MgZnO₂:Al (space group Pmc2₁) with Al substituting 6.25% of Zn, [Al_Zn] = 1.3×10²¹ cm⁻³ (ordered alloy, periodic array of neutral dopants, at the undoped r2SCAN lattice, no spin-orbit coupling) was studied in HSE06 on r²SCAN geometries (remark: this method missed its lab check), where its EF − EV equals 4.823 eV, its shift of the absorption edge to higher energy equals 0.994 eV, its electron Drude effective mass equals 0.475 m_0 and its unscreened Drude plasma energy equals 1.96 eV.